DFT results

compound & system & functional & effective coordination number around Ce & average first-shell bond length of Ce [Å] & effective coordination number around Hf & average first-shell bond length of Hf [Å] & effective coordination number around O & average first-shell bond length of O [Å] \\
\hline
polar orthorhombic HfO$_{2}$ (space group 29) with a cation-site Ce fraction of 6.25% & (111) film at -3% biaxial strain, one quasi-random Hf30Ce2O64 cell & r2SCAN+rVV10 & 6.7 & 2.242 & 6.8 & 2.111 & 3.4 & 2.116 \\